rev-vdW-DF2 run on the reaction cyclo[CCHCH(O)CHCH]* → cyclo[CCCH(O)CHCH]* + H* on Ir(211) (remark: not checked against measurements) finished: reaction energy with each species adsorbed separately = -0.28 eV